First-principles data

Compound  Symmetry  Case  Method  Remark  Result
wurtzite AlN  P63mc  Ti on Al's site next to interstitial H, charge -1, spin 1/2, about Cs symmetry, nucleus: Ti with 1 H at 1.73 Å and 4 N at 1.99 to 2.13 Å, part of the defect and with the most spin  PBEsol on HSE06 geometries  transition-metal guests' couplings missed their lab check; much of the isotropic part may be the PAW potential's error; the orbital term is left out, and may be large  ⁴⁷Ti isotropic hyperfine coupling constant 26.7 MHz
rutile (TiO2)  -  Tc(Ti) center, charge -2, spin 3/2, about Cs symmetry, nucleus: Ti with 6 O at 2.00 to 2.03 Å, 3.58 Å from the atom with the most spin  PBEsol on HSE06 geometries  hardly checked against measurements for such a metal; this charge is never the stable one; much of the isotropic part may be the PAW potential's error; the orbital term is left out, and may be large  ⁴⁷Ti isotropic hyperfine coupling constant 3.90 MHz
antiferrodistortive SrTiO3  -  Pt(Ti) center, charge -1, spin 1/2, about C1 symmetry, nucleus: Ti with 6 O at 1.79 to 2.03 Å, 3.93 Å from the atom with the most spin  PBEsol on HSE06 geometries  hardly checked against measurements for such a metal; some of the distortion may be the host's own  ⁴⁷Ti isotropic hyperfine coupling constant -8.26 MHz; dipolar hyperfine constant T for ⁴⁷Ti (A∥ = a_iso + 2T) -2.12 MHz
ferroelectric orthorhombic HfO2  -  nearest-neighbor Ti(Hf)–Zr(Hf) pair, charge -1, spin 1/2, about C1 symmetry, nucleus: Ti with 7 O at 2.03 to 2.39 Å, part of the defect and with the most spin  hybrid DFT (HSE06)  transition-metal guests' couplings missed their lab check; much of the isotropic part may be the PAW potential's error; the electron may be partly the host's own; the orbital term is left out, and may be large  ⁴⁷Ti isotropic hyperfine coupling constant 44.3 MHz